Computed values

| crystal | system | functional | remark | result |
|---|---|---|---|---|
| aqueous Si–N bond cleavage in Si(NH2)2(OH)-NHSiH3 (Si3N4 cluster model) by H2O with the assistance of HF | microsolvated by 3 extra waters, 1 mol/L etchant, associative route | ωB97M-V/C-PCM//B3LYP-D4 | this method missed its lab check | G_rel of the reactant complex (RC) at 25 °C, with the infinitely separated reactants set to zero 9.4 kJ/mol; ΔG‡(TS1) vs. separated reactants (Si–O formation, 25 °C) 22.7 kJ/mol; G(first intermediate, adduct) − G(separated reactants) at 25 °C 9.1 kJ/mol; relative free energy at 25 °C of the adduct formed as the second intermediate, with the sum of the isolated reactants set to zero -1.0 kJ/mol; relative free energy of TS3 (2 H transfers, 25 °C, isolated reactants = 0) 29.4 kJ/mol; ΔG(separated reactants → adduct IM3) at 25 °C -20.5 kJ/mol |
| the aqueous cleavage of the Si-N bond of SiF3-N(SiH3)2 (a cluster model of silicon nitride) by HF with H3O⁺ | 3 further explicit waters, etchant at 1 mol/L, its parts already together, associative path | ωB97M-V/C-PCM//B3LYP-D4 | this method missed its lab check | G_rel of the reactant complex (RC) at 25 °C, with the infinitely separated reactants set to zero 41.3 kJ/mol; activation free energy ΔG‡ from the isolated reactants to TS1 at 25 °C (H transfer with formation of the Si-F bond) 63.2 kJ/mol; G(first intermediate, adduct) − G(separated reactants) at 25 °C 63.0 kJ/mol; Gibbs free energy of the second transition state (H transfer) relative to the separated reactants at 25 °C 58.3 kJ/mol; relative free energy at 25 °C of the adduct formed as the second intermediate, with the sum of the isolated reactants set to zero 4.5 kJ/mol; relative Gibbs energy of TS3 (Si-N scission, 25 °C, separated reactants = 0) 10.8 kJ/mol |
| Hf–O bond rupture upon OH⁻ attack on the Hf-silicate model compound HfF3-OSi(OH)3 in aqueous media | with 3 extra water molecules treated explicitly, 1 mol L⁻¹ etchant, via hydrolysis | r2SCAN-D4/SMD//B3LYP-D4 | this method missed its lab check; includes the metal's uptake of water; the metal may hold too few waters; forms with a further bridge, which can be much lower, were left out | G_rel of the reactant complex (RC) at 25 °C, with the infinitely separated reactants set to zero -138.6 kJ/mol; product-complex free energy at 25 °C, referenced to the free reactants -123.8 kJ/mol |
| the aqueous oxidation of the Ge-Si bond of Ge(SiH3)(OH)2-SiH3 (a cluster model of SiGe) by H2O2 | no further explicit waters, etchant at 1 mol/L, one-step oxidation | ωB97M-V/SMD//B3LYP-D4 | this method missed its lab check | G_rel of the reactant complex (RC) at 25 °C, with the infinitely separated reactants set to zero 19.7 kJ/mol; product-complex free energy at 25 °C, referenced to the free reactants -448.3 kJ/mol |
| hydrolysis of the Si-Si bond in Si(OH)3-SiH3 (a cluster model of silicon) in aqueous solution | +6 explicit H2O, pure H2O, associative | r2SCAN-D4/SMD//B3LYP-D4 | this method missed its lab check | G_rel of the reactant complex (RC) at 25 °C, with the infinitely separated reactants set to zero 3.7 kJ/mol; relative Gibbs energy of the intermediate adduct (25 °C, separated reactants taken as zero) 62.7 kJ/mol; TS2 free energy referenced to the infinitely separated reactants (Si–Si bond rupture and H transfer, 25 °C) 82.0 kJ/mol; product-complex free energy at 25 °C, referenced to the free reactants -105.6 kJ/mol |
| the aqueous cleavage of the Si-O bond of SiF3-OB(OH)3⁻ (a cluster model of borosilicate glass) by OH⁻ | 3 further explicit waters, etchant at 1 mol/L, associative path | ωB97M-V/C-PCM//B3LYP-D4 | this method missed its lab check; continuum solvation is poor at so high a charge | G_rel of the reactant complex (RC) at 25 °C, with the infinitely separated reactants set to zero 35.9 kJ/mol; activation free energy ΔG‡ from the isolated reactants to TS1 at 25 °C (H transfer with formation of the Si-O bond) 43.6 kJ/mol; G(first intermediate, adduct) − G(separated reactants) at 25 °C -44.7 kJ/mol; ΔG_TS2 relative to the free reactants (Si-O bond forming, T = 25 °C) -2.5 kJ/mol; relative free energy at 25 °C of the adduct formed as the second intermediate, with the sum of the isolated reactants set to zero -10.1 kJ/mol; relative free energy of TS3 (2 H transfers, 25 °C, isolated reactants = 0) 16.9 kJ/mol |
| H2O2-induced oxidation in water of the Ga–Sb linkage in a Ga(OH)2(H2O)–SbH2 cluster representing GaSb | 3 additional explicit water molecules, 1 M etchant, stepwise oxidation | LC-ωPBE-D3(BJ)/SMD//B3LYP-D4 | this method missed its lab check; includes the metal's uptake of water; the metal may hold too few waters | G_rel of the reactant complex (RC) at 25 °C, with the infinitely separated reactants set to zero 0.0 kJ/mol; activation free energy ΔG‡ from the isolated reactants to TS1 at 25 °C (H transfer with formation of the Ga-O bond) 68.1 kJ/mol; G_rel of the intermediate after coordination of a new non-water ligand to the metal and before bond cleavage (25 °C, reference: separated reactants) 3.5 kJ/mol; Gibbs energy of the second transition state relative to the separated reactants (Ga-O forms, Sb-O forms, Ga-Sb breaks and O-O breaks, 25 °C) 131.2 kJ/mol; product-complex free energy at 25 °C, referenced to the free reactants -347.9 kJ/mol |
| aqueous reaction SiH3-OH + H3PO4 (Si-O bond cleavage) | microsolvated by 3 extra waters, 1 mol/L etchant, associative route | DLPNO-CCSD(T)/CBS//B3LYP-D4 plus ωB97M-V/SMD solvation | this method missed its lab check | G_rel of the reactant complex (RC) at 25 °C, with the infinitely separated reactants set to zero 16.7 kJ/mol; free energy of TS1 with respect to the isolated reactants at 25 °C (Si–O formation with 2 H transfers) 72.9 kJ/mol; relative Gibbs energy of the intermediate adduct (25 °C, separated reactants taken as zero) 33.0 kJ/mol; product-complex free energy at 25 °C, referenced to the free reactants 11.5 kJ/mol |